Cu2GaNiSc4 (11-20) [R-3m], 6.8 Å slab by PET-OMat-S (machine-learned potential) -> E_surf 1.2 J/m^2